[r2SCAN] Mo-doped Σ9 (114)[11̄0] symmetric tilt grain boundary of fcc Ir, substituting for Ir 1.8 Å from the boundary plane, one solute atom per 1.25 nm² (remark: this method missed its lab check): E_seg relative to a substitutional site in bulk Ir (negative if bound) = 0.01 eV